Simulation summary

At the DFT-r2SCAN level, Na3Ca2SbO6 [No. 12] shows a density of 3.92 g/cm³, an energy above competing phases of 8 meV/atom and a cohesive energy of 4.57 eV/atom.
At the DFT-r2SCAN level, BaPdF6 [R-3m] shows a density of 5.13 g/cm³, an energy above competing phases of -194 meV/atom and a cohesive energy of 4.04 eV/atom.
According to DFT-PBEsol, Sr2Rh3Ir2B4 [Fmmm] has a density of 9.75 g/cm³ and a states at Fermi level of 0.42 per eV per atom.
According to r²SCAN+rVV10, SrAg2Sn2Te4 [No. 166] has a density of 6.34 g/cm³, an energy above competing phases of 47 meV/atom and a cohesive energy of 3.36 eV/atom.